Calculated properties

| Formula | Space group | System | measured | Theory | Remark | Conduction band minimum below the vacuum level [eV] |
|---|---|---|---|---|---|---|
| magnesium oxide (MgO) | No. 216 | (110) facet, 6.5 Å film | MgO (Fm-3m): electron affinity = 1 eV | MS2 | - | 2.51 |
| GeBi2Te4 | R3m | sheet, 1 layer | - | rev-vdW-DF2 | doubtful | 5.20 |
| Si3GeSn2 | Imm2 | (100) surface, 4.1 Å film, hydrogen-capped | - | revPBE | - | 3.34 |
| ordered In0.8Ga0.2P | No. 160 | (11-20) facet, 6.2 Å film | - | DFT (PBE) | - | 4.55 |
| tin hafnium oxide (SnHf3O8) | No. 71 | (001) facet, 10.2 Å film | - | DFT (PBE) | - | 5.26 |
| ZnGeN2 | No. 160 | (11-20) facet, 9.7 Å film | - | r2SCANh | - | 4.78 |
| ferroelectric LiTaO3 | R3c | (11-20) surface, 7.7 Å film | - | DFT (PBEsol) | - | 3.94 |
| ordered WSe0.5Te1.5 | No. 12 | nanosheet, 2 layers | - | DFT (LDA) | - | 3.85 |
| AlN | Fm-3m | (001) surface, 6.1 Å film | AlN (wurtzite, P63mc): electron affinity = 1.9 eV (298 K) | DFT (LDA) | - | 1.56 |
| Mo3Se5S | - | nanosheet | - | DFT (PBE) | doubtful | 4.02 |
| TiBrCl | No. 129 | (100) facet, 6.9 Å film | - | DFT (LDA) | - | 3.73 |
| BO2N | No. 25 | nanosheet, 1 layer | - | DFT (LDA) | doubtful | 7.52 |
| GeSb2Te4 | No. 160 | nanosheet, 1 layer | - | SCAN | doubtful | 4.84 |
| strontium cadmium antimonide (SrCd2Sb2) | - | thin film exposing the (11-20) face, about 9 Å thick | - | DFT (PBEsol) | - | 3.29 |
| AlB2N3 | No. 156 | (11-20) facet, 8.2 Å film | - | DFT (PBEsol) | - | 3.07 |
| beta-Ge3N4 | No. 176 | (0001) facet, 7.7 Å film | - | DFT (PBEsol) | - | 5.14 |
| double perovskite Ba2YNbO6 | - | (110) facet, 8.9 Å film | - | DFT (PBEsol) | - | 2.96 |
| ordered In0.6Ga0.4Sb | No. 5 | (100) facet, 15.1 Å film | - | DFT (PBE) | - | 4.15 |
| ordered Sn0.5Ge0.5Se | No. 26 | nanosheet, 3 layers | - | DFT (PBE) | doubtful | 3.32 |
| ordered Cd0.5Hg0.5S | No. 160 | (11-20) facet, 6.2 Å film | - | HSE06@PBE | - | 4.14 |
| hafnium tungsten oxide (HfWO4) | No. 2 | (100) facet, 5.0 Å film | - | DFT (r2SCAN) | - | 2.94 |
| Mg2PBr | R3m | (11-20) surface, 12.7 Å film | - | DFT (PBE) | - | 4.11 |
| ordered In0.75Ga0.25Te | No. 121 | (100) facet, 4.1 Å film | - | DFT (PBEsol) | - | 4.42 |
| Si3CGe2 | No. 44 | (100) facet, 3.6 Å film | - | DFT (LDA) | - | 4.30 |
| ordered SnSe1.25S0.75 | No. 8 | nanosheet, 2 layers | - | DFT (LDA) | doubtful | 5.52 |
| anatase-type ZrO2 | - | (001) facet, 16.2 Å film | ZrO2 (phase not stated): electron affinity = 2.5 eV | TPSS | - | 2.67 |
| WMoSe2Te2 | No. 8 | nanosheet, 2 layers | - | HSE06@PBE | - | 3.46 |
| Bi3SbTe6 | No. 8 | nanosheet, 1 layer | - | rev-vdW-DF2 | - | 4.54 |
| rucklidgeite (PbBi2Te4) | R-3m | sheet, 2 layers | - | DFT (PBE) | - | 3.77 |
| ordered In0.5Ga0.5Se | No. 8 | nanosheet, 2 layers | - | DFT (LDA) | doubtful | 4.81 |
| Cd2SeTe | P3m1 | (11-20) surface, 6.6 Å film | - | HSE06+D3(BJ) | - | 3.42 |
| CaMgSi | Pnma | (001) surface, 12.4 Å film | - | DFT (PBE) | - | 2.52 |